First-principles data

Formula	Symmetry	Theory	E_form [eV atom⁻¹]
Sc2InO	R-3m	RPA@r²SCAN	-1.75